Computed values

According to r²SCAN, Al2Se3 (space group P61) has a magnetic moment of 0.00 μB per atom.